When RbKAuSb (rubidium potassium gold antimonide) [Pmmn] is calculated with HSE06, the calculated band gap is 1.5 eV.

When ReO3Cl [Pmn21] is calculated with r2SCAN+rVV10, the calculated band gap is 4.1 eV.

We ran HSE06 on LiSrAlAs2 (lithium strontium aluminum arsenide) [P2/m] and found that its calculated band gap is 1.2 eV.

We ran HSE06 on LiSrSb (lithium strontium antimonide) [F-43m] and found that its calculated least direct gap is 2.47 eV.

When LiI [I-43m] is calculated with PBE, the density is 2.67 g/cm³, the energy above competing phases is 34 meV/atom and the cohesive energy is 2.67 eV/atom. As measured, LiI (Fm-3m) has a density of 4.1 g/cm³ and a cohesive energy of 2.74 eV per atom (heats of formation).

We ran r2SCAN on La2ThPt3Ge3 (lanthanum thorium platinum germanide) [Amm2] and found that its formation energy is -1.2 eV per atom.

When the Li-Ta-Pd compound LiTaPd2 [C2/m] is calculated with r2SCAN, the density is 10.85 g/cm³, the energy above competing phases is 108 meV/atom, the cohesive energy is 4.72 eV/atom and the states at Fermi level is 0.53 per eV per atom.

When ordered ZrI0.5Br0.5Cl [P-1] is calculated with HSE06 with spin-orbit coupling, the excess of the least direct gap over the band gap with spin-orbit coupling in HSE06 is 0.08 eV.

We ran r2SCAN on CoZnGe (cobalt zinc germanide) [Fddd] and found that its bulk modulus is 128 GPa.

We ran PBEsol+DMFT at 600 K with a fixed double counting, paramagnetic on the Mn-Pt-Ga compound Mn4Pt5Ga2 [P4mm] (double counting: fixed, kelvin: 600) and found that its paramagnet's gap by DMFT is 0.0 eV, its paramagnet's largest lasting local moment along one axis by DMFT is 3.9 μB and its largest instantaneous local moment along one axis by DMFT is 4.04 μB.

When Cs2AsF5 [I4mm] is calculated with PBE0, the calculated band gap is 6.8 eV.

When LiNiBeSi (lithium nickel beryllium silicide) [I4/mmm] is calculated with r2SCAN, the formation energy is -0.2 eV per atom.